Simulation summary

crystal & space group & system & method & energy difference ΔE with respect to the unstrained lattice [meV atom⁻¹] & average in-plane normal stress (+ tensile, − compressive) [GPa] \\
\hline
zinc-blende magnesium selenide & - & (001) in-plane biaxial strain of +1.6% & PBEsol & 1.567 & 0.597 \\
rhombohedral ordered Ga$_{0.5}$Al$_{0.5}$N & R3m & (0001) biaxial strain, ε$_∥$ = +3.6%, ε$_⊥$ = 0 & r2SCAN & 42.23 & 16.11 \\